DFT results

1. monoclinic Be2Al2S5 [C2/c]: r2SCAN+rVV10 crystal density 2.65 g/cm^3, energy above the convex hull of competing phases 108 meV/atom, cohesive energy 4.55 eV atom⁻¹
2. Rb2TlScCl6 [Fm-3m], no spin: r2SCAN+rVV10 volume per atom 32.3 Å³ per atom
3. orthorhombic SrCr2S4 [Imma]: r²SCAN crystal density 3.63 g/cm^3, cohesive energy 4.30 eV atom⁻¹
4. triclinic K4(CO3)(O2) [P-1]: r²SCAN energy above the convex hull of competing phases 34 meV/atom
5. orthorhombic K3AuPb4 [Pmmn]: r2SCAN+rVV10 bulk modulus B0 17 GPa
6. rhombohedral Gd2Fe17 [R-3m]: PBE magnetization M 1.28 μB/atom; vs expt.: saturation moment per atom 1.21 μB (Th2Zn17 type, 4.2 K)
7. hexagonal HfVB4 [P6/mmm]: r²SCAN rigidity modulus 247.4 GPa, tensile modulus 569 GPa
8. monoclinic KNa5O3 [P21/m]: PBE rigidity modulus 22 GPa, tensile modulus 55 GPa
9. hexagonal Sc2CuSi3 [P6/mmm]: r²SCAN volume per atom 16.5 Å³ per atom
10. tetragonal Sc2Ti2O5Se2 [I4/mmm]: r²SCAN magnetization M 0.00 μB/atom
11. B-V2O5: r²SCAN E_form -2.43 eV atom⁻¹; vs expt.: V2O5 (orthorhombic, Pmmn): formation enthalpy -2.296 eV/atom (298 K)
12. tetragonal CsMn2P2 [I4/mmm]: r²SCAN crystal density 4.14 g/cm^3, cohesive energy 3.46 eV atom⁻¹, DOS(EF) 0.78 per eV per atom